r2SCAN+rVV10 run on MeNH2 adsorbed on amorphous SiO2 with 4.1 OH per nm², adsorbed without dissociation, 0.69/nm² (remark: one small patch, and a learned potential made the glass; the surface is metastable, as it has a lower form) finished: shortest hydrogen bond (O-H···N, from the surface's H to the acceptor) = 1.47 Å, largest change in C-N bond length on adsorption = 0.010 Å, largest change in C-H bond length on adsorption = -0.006 Å, largest change in N-H bond length on adsorption = 0.006 Å
transition-state theory on rev-vdW-DF2//r2SCAN+rVV10 run on clean Cu(111), reaction FC6H4NH2 → C6H5FN* + H* (by C-H scission), 0.88 nm² surface unit cell, gas-phase pressure of 10 Pa (remark: this method missed its lab check on sticking probabilities) finished: log10 of the rate constant of the reaction from the adsorbed state in s⁻¹ (250 °C) = 0.2
rev-vdW-DF2 run on surface reaction CH2C(C)CH2(ads) + O(ads) → CH2C(C)CH(ads) + OH(ads) on Ru(10-15) (remark: this method missed its lab check) finished: activation barrier from the separately adsorbed reactants = 1.98 eV
LAK on r2SCAN geometries run on reduced-density amorphous InGaZnO4 (ρ = 5.24 g cm⁻³), Zn atom (bonded to 4 O at 1.90 to 2.22 Å), melt-quench model no. 7, without defects (remark: such values missed their lab check; a learned potential made the glass) finished: quadrupole coupling C_Q of ⁶⁷Zn = 30.6 MHz
RPBE on r2SCAN geometries run on RuAl [Pm-3m], Co migration by the vacancy mechanism, on Al's site, paired with a vacancy of Al, rich limits set by the pure elements or spontaneous vacancies, ignoring other compounds (remark: the same calculation in r2SCAN missed its lab check; an upper bound; the vacancy wasn't relaxed in its final electronic state; diffusion in real samples may be far faster) finished: activation energy of diffusion with equilibrium vacancies (Ru-rich) = 5.16 eV, activation energy of diffusion with equilibrium vacancies (Al-rich) = 6.43 eV
harmonic transition-state theory on rev-vdW-DF2 run on Rh(PF3)2* → Rh(PF3)* + PF3* on Rh(111) (remark: this method missed its lab check on barriers; an earlier saddle may be higher) finished: log10 of the forward rate constant in s⁻¹ (200 °C) = 11.9, log10 of the forward rate constant in s⁻¹ (300 °C) = 12.0, log10 of the forward rate constant in s⁻¹ (400 °C) = 12.1, log10 of the backward rate constant in s⁻¹ (300 °C, per site at unit coverages) = 11.4
RPA@PBEsol//r2SCAN+rVV10 run on SiCl4 adsorbed on Si(111), with one CH3 on each top Si atom, coverage 0.87 per nm², intact (remark: not checked against measurements) finished: adsorption energy (negative if bound) = -0.24 eV
r²SCAN run on fcc Cu(111) / Pmmn Cu3Al(100) junction, bottom-up layer order, 4:1 surface-cell ratio, up to 1.1% applied strain, close-packed rows parallel (remark: this method missed its lab check; an idealized interface) finished: work of adhesion (between the lower Cu and the upper Cu3Al) = 3.05 J/m²
one-shot HSE06 on r2SCAN+rVV10 orbitals and geometries run on m-HfO2 (010) slab in vacuum (P21/c, 6 cation layers), double-sided H2O adsorption, 4 per side per 26 Å² cell (remark: not checked against measurements; some molecules are loosely bound and turn easily; sensitive to the arrangement of H; the k-mesh can miss a band edge) finished: ionisation energy (mean of both faces) = 6.43 eV, electron affinity (mean of both faces) = 0.83 eV, calculated band gap (counting any surface states) = 5.6 eV
r²SCAN run on amorphous oxide with a metal composition of In:Ga:Zn = 10:1:1, O atom (bonded to 3 In and 1 Ga; 3.21 Å from the defect) at interstitial H (charge -1; as H on metal; nearest metals In at 1.8 Å, In at 1.9 Å, Ga at 3.1 Å, Ga at 3.3 Å and In at 3.3 Å) (remark: such values missed their lab check; a learned potential made the glass; usually not the lowest form at this charge; includes a lasting rearrangement of the glass; the sign means little, as η is near 1) finished: quadrupole coupling C_Q of ¹⁷O = -2.43 MHz, field-gradient asymmetry η = 0.95
transition-state theory on HSE06-D3(BJ)//r2SCAN+rVV10 run on a-Si3N4 with 4.3 NH2/nm² and 4.3 NH/nm², reaction [C4H10O3Si]H* + HfCl4 → [C4H10O3Si]HfCl3* + HCl at a full inhibitor layer of butyltrihydroxysilane (bound by Si(nBu)(OH)3 + NH2* → SiC4H11O3* + NH3; 3.4 per nm²), 1.16 nm² surface unit cell, gas-phase pressure of 10 Pa (remark: not checked against measurements; from a constrained structure, not a true saddle; its edge-sharing tetrahedra may be unusually reactive; one patch of a glass that a learned potential made; the slab has a lower form; the top may be a constrained point on the way into the layer; with estimated vibrations) finished: log10 of the net rate per site in s⁻¹, ignoring competing reactions (150 °C) = 4.1, log10 of the net rate per site in s⁻¹, ignoring competing reactions (250 °C) = 3.5, log10 of the net rate per site in s⁻¹, ignoring competing reactions (350 °C) = 2.8
r2SCAN+rVV10 run on SiF3-adsorbed hydroxylated α-Al2O3 (0001) surface, 15.3 bridging OH groups/nm², adsorbed without dissociation, 0.73/nm² finished: net Bader charge on the adsorbate = 0.00 e, vacuum level shift on adsorption = 1.04 eV, magnitude of the adsorbate's Hirshfeld spin moment = 0.68 μB
LC-ωPBE-D3(BJ)/SMD//B3LYP-D4 run on Si–Si bond rupture in aqueous medium with F⁻ as the etching species (silicon represented by the cluster Si(SiH3)2(OH)–SiH3), plus 3 explicit H2O, etchant conc. 1 M, proceeding associatively (remark: this method missed its lab check) finished: Gibbs energy barrier at 25 °C (largest rise from the reactants or any minimum reached first) = 92.9 kJ/mol, log10 of the Eyring rate per bond in s⁻¹ (25 °C, 1 mol/L of etchant) = -3.5
r2SCAN+rVV10 run on tBuCOOH adsorbed on bare TiN(100), coverage 0.86 per nm², reacted: split into C5H9O2 (on Ti) and H (on Ti), 1 O-H bond opened (remark: this method missed its lab check; other products may be lower) finished: reactive adsorption energy from the gas (negative if exothermic) = -2.58 eV
r2SCAN+rVV10 run on Y2O3 glass, reaction Y-O + H2O → Y-OH + H-O of one molecule with one Y-O bond, attack on the Y of an YO6 unit at one 2.32 Å bond chosen for a low saddle point, leaving O shared by 3 Y at 96° and 131° to that bond (remark: this method missed its lab check on reaction energies; a learned potential made the glass; other bonds change too; the search is unsure in glasses with a metal; the molecule falls apart with no barrier) finished: free energy of reaction (each gas at 1 bar, 25 °C) = -0.82 eV, free energy of reaction (each gas at 1 bar, 400 °C) = -0.17 eV, free energy of reaction (each gas at 1 bar, 900 °C) = 0.66 eV
r2SCAN+rVV10 run on Al0.75Sc0.25N in the zinc blende structure with magnesium occupying 12.5% of the cation sites and compensating vacancies at 4.17% of the nitrogen sites, relaxed lattice parameters and positions (zero stress), one Al30Sc12Mg6N46 SQS, no configurational averaging finished: mean Bader charge of Al = 2.47 e, mean Bader charge of Sc = 1.86 e, mean Bader charge of Mg = 1.66 e, mean Bader charge of N = -2.31 e
ωB97X-D3(BJ) run on gaseous W(tBu)F5, name: (tert-butyl)pentafluorotungsten finished: largest F-W-F angle = 165 degrees
harmonic transition-state theory on optB88-vdW//rev-vdW-DF2 run on bond scission in adsorbed SiH2Cl yielding SiHCl* + H* on the Ni/Si termination of NiSi(010) (Miller indices for b < a < c) (remark: the same calculation in rev-vdW-DF2 missed its lab check on barriers; the barrier may be too low, as DFT didn't follow the whole path) finished: log10 of the forward rate constant in s⁻¹ (200 °C) = 10.6, log10 of the forward rate constant in s⁻¹ (300 °C) = 11.1, log10 of the forward rate constant in s⁻¹ (400 °C) = 11.4, log10 of the backward rate constant in s⁻¹ (300 °C, per site at unit coverages) = 5.7
PBEsol (partly with r2SCAN force constants) + T-matrix and Boltzmann transport run on 3C-SiC, B_Si defect, 1E20 defects/cc, defect charge -1, free-carrier scattering off (remark: the same calculation in r2SCAN missed its lab check on dopants that give free carriers; the defect's scattering is probably a little low) finished: lattice thermal conductivity at 300 K (free paths limited by boundaries to 20 nm) = 33.5 W/(m K), lattice thermal conductivity at 300 K (free paths limited by boundaries to 100 nm) = 91.8 W/(m K), lattice thermal conductivity at 300 K (free paths limited by boundaries to 1000 nm) = 214 W/(m K)
r²SCAN run on In at an Ta site in a-Ru50Ta50, mean value over the sites sampled (remark: a learned potential made the glass) finished: Bader charge of In = 0.20 e, Bader volume of In = 16.6 Å³, magnetic moment of In = 0.0 μB, distance from In to its nearest atom = 2.73 Å